Calculated properties

compound & case & theory & remark & barrier to migrate 10 Å from its lowest site [eV] \\
\hline
an extra W atom in amorphous Al3O3N & charge +3, mean over cells & r2SCAN+rVV10 on r2SCAN geometries & not checked against measurements; a learned potential made the glass; an electronic state is unsure & 5.16 \\